Crystal; Space group; Functional; a-axis lattice constant [Å]; Unit-cell edge length b [Å]; Cell parameter along the c axis [Å]
Sr₆ZnIn; C2/m; PBEsol; 8.036; 8.044; 10.90